Computed values

## Ca₃PBrI₂ in #6
MACE-MPA-0+D3(BJ) (machine-learned potential) results
frequency of the lowest Γ-point optical mode (negative values denote imaginary frequencies): -26.35 cm^-1

## Mo2WSe6 in Cm
rVV10 results
frequency of the lowest Γ-point optical mode (negative values denote imaginary frequencies): 106.4 cm^-1

## ordered TaW₀.₅Mo₀.₅C in #6
DFT (PBEsol) results
frequency of the lowest Γ-point optical mode (negative values denote imaginary frequencies): 136.8 cm^-1
total EPC strength λ: 0.344
electron mean free path at 300 K: 8.743 nm

## CsCa₂InCl₆ in #146
DFT (r2SCAN) results
frequency of the lowest Γ-point optical mode (negative values denote imaginary frequencies): 27.06 cm^-1
mean high-frequency relative permittivity: 2.921
directionally averaged long-wavelength refractive index: 1.709
optical anisotropy Δn (ne − no): -0.015